Crystal & Symmetry & Case & Method & Remark & Result \\
\hline
nickel silicide Ni4Si & I4/m, #87 & - & r2SCAN & - & mean density of states in a window of roughly ±0.2 eV centred on E_F 1.101 states/eV per atom \\
Au3Sn2 intermetallic & Fdd2, #43 & (010) slab, 3.5 Å thick film & r2SCAN & - & mean density of states in a window of roughly ±0.2 eV centred on E_F 0.484 states/eV per atom \\
Rh8Cu intermetallic & I4/mmm, #139 & (100) slab, 8.0 Å thick film & HSEsol & - & mean density of states in a window of roughly ±0.2 eV centred on E_F 0.793 states/eV per atom \\
HgSnBi2 & - & (11-20) film, about 9 Å thick ({110} on the underlying cubic axes), with Mg for the outermost Hg & PBEsol & doubtful & mean density of states in a window of roughly ±0.2 eV centred on E_F 0.566 states/eV per atom \\
TaNb2W3 & P4/mmm & (110) surface, 9.1 Å film & optPBE-vdW & - & mean density of states in a window of roughly ±0.2 eV centred on E_F 0.810 states/eV per atom \\
indium gold cobalt antimonide In2AuCoSb2 & - & slab model of the (11-20) surface, approximately 9 Å thick, indexed in the ordered unit cell, with Ag on the outermost In sites & PBEsol & - & mean density of states in a window of roughly ±0.2 eV centred on E_F 0.717 states/eV per atom; spin polarisation near the Fermi level -17.57 %; largest single-site spin moment (m_max) 0.810 Bohr magnetons \\
SrLa2Ag intermetallic & P4mm, #99 & (110) slab, 10.6 Å thick film & v2-sregTM & - & mean density of states in a window of roughly ±0.2 eV centred on E_F 1.202 states/eV per atom \\
cobalt metal & - & slab model of the (0001) surface, approximately 10 Å thick & LDA & - & mean density of states in a window of roughly ±0.2 eV centred on E_F 0.960 states/eV per atom; spin polarisation near the Fermi level -66.78 %; largest single-site spin moment (m_max) 1.707 Bohr magnetons \\
SbVS4 & P2/m, #10 & 2D form, 3-layer & LDA & doubtful & mean density of states in a window of roughly ±0.2 eV centred on E_F 0.344 states/eV per atom \\
Ni2Cu2Al3 intermetallic & R3m, #160 & (11-20) slab, 5.4 Å thick film & r2SCAN & - & mean density of states in a window of roughly ±0.2 eV centred on E_F 0.550 states/eV per atom \\
Ag7Cu3 intermetallic & Amm2, #38 & - & BEEF-vdW & - & mean density of states in a window of roughly ±0.2 eV centred on E_F 0.266 states/eV per atom \\
calcium nickel antimonide CaNiSb2 & P4/nmm, #129 & (100) slab, 4.3 Å thick film & mBEEF & doubtful & mean density of states in a window of roughly ±0.2 eV centred on E_F 0.597 states/eV per atom \\
TiRuRhZn intermetallic & F-43m, #216 & (110) slab, 10.6 Å thick film & r2SCAN & - & mean density of states in a window of roughly ±0.2 eV centred on E_F 0.500 states/eV per atom \\
scandium chromium telluride ScCr2Te4 & C2/m, #12 & - & r2SCAN & - & mean density of states in a window of roughly ±0.2 eV centred on E_F 0.382 states/eV per atom; spin polarisation near the Fermi level 99.09 %; largest single-site spin moment (m_max) 3.587 Bohr magnetons \\
Ba3Pd2Ga2 intermetallic & Immm, #71 & (100) slab, 10.9 Å thick film & TASK & - & mean density of states in a window of roughly ±0.2 eV centred on E_F 0.485 states/eV per atom \\
Hf4RhCu & P4/mmm & (110) surface, 9.0 Å film & WC & - & mean density of states in a window of roughly ±0.2 eV centred on E_F 0.790 states/eV per atom \\
Ag2Cu4Al intermetallic & R3m, #160 & (11-20) slab, 4.1 Å thick film & PBEsol & - & mean density of states in a window of roughly ±0.2 eV centred on E_F 0.397 states/eV per atom \\
Zr6VGa2 intermetallic & P-62m, #189 & (10-10) slab, 6.5 Å thick film & PBEsol & - & mean density of states in a window of roughly ±0.2 eV centred on E_F 1.543 states/eV per atom \\
HfSeTe & P21/m & sheet, 2 layers & LDA & - & mean density of states in a window of roughly ±0.2 eV centred on E_F 0.149 states/eV per atom \\
scandium aluminum germanide ScAlGe & P4/nmm, #129 & (100) slab, 11.6 Å thick film & BEEF-vdW & - & mean density of states in a window of roughly ±0.2 eV centred on E_F 0.562 states/eV per atom \\
V5Cr4Zn intermetallic & P4/mmm, #123 & (110) slab, 8.2 Å thick film & EV93 & - & mean density of states in a window of roughly ±0.2 eV centred on E_F 1.013 states/eV per atom \\
Cu2AlTeSe2(110) surface & Cmc21, #36 & 11.9 Å thick film & mBEEF & - & mean density of states in a window of roughly ±0.2 eV centred on E_F 0.606 states/eV per atom \\
PdIn2 intermetallic & Fddd, #70 & (100) slab, 8.2 Å thick film & vdW-DF3-opt2 & - & mean density of states in a window of roughly ±0.2 eV centred on E_F 0.416 states/eV per atom \\
TiPtPdAu & I-4m2 & (100) surface, 3.9 Å film & r2SCAN & - & mean density of states in a window of roughly ±0.2 eV centred on E_F 0.908 states/eV per atom \\
dinickel silicide(010) surface & Pmmn, #59 & 9.4 Å thick film & MGGAC & - & mean density of states in a window of roughly ±0.2 eV centred on E_F 0.592 states/eV per atom \\
ordered Sn0.5Ge1.5C & P3m1, #156 & - & HSE06 & - & mean density of states in a window of roughly ±0.2 eV centred on E_F 0.086 states/eV per atom \\
cementite-type Cr3C(010) surface & - & 16.5 Å thick film & r2SCAN & - & mean density of states in a window of roughly ±0.2 eV centred on E_F 0.853 states/eV per atom \\
barium ruthenium phosphide BaRuP & P4/nmm, #129 & (100) slab, 6.0 Å thick film & HSEsol+SOC & - & mean density of states in a window of roughly ±0.2 eV centred on E_F 0.487 states/eV per atom \\
AuCu4 intermetallic & I4/m, #87 & (110) slab, 12.4 Å thick film & LDA & - & mean density of states in a window of roughly ±0.2 eV centred on E_F 0.332 states/eV per atom \\
lanthanum gold germanide La2AuGe & - & slab model of the (110) surface, slab thickness of about 10 Å, surface indexed in the ordered cell & HSEsol & - & mean density of states in a window of roughly ±0.2 eV centred on E_F 0.626 states/eV per atom \\
SrRuGa intermetallic & - & slab model of the (101) surface, approximately 8 Å thick, indexed in the ordered unit cell, with Sn on the outermost Ga sites & LDA & - & mean density of states in a window of roughly ±0.2 eV centred on E_F 0.969 states/eV per atom \\
HfZrCTe(11-20) surface & P-3m1, #164 & 8.7 Å thick film & r2SCAN & - & mean density of states in a window of roughly ±0.2 eV centred on E_F 0.571 states/eV per atom \\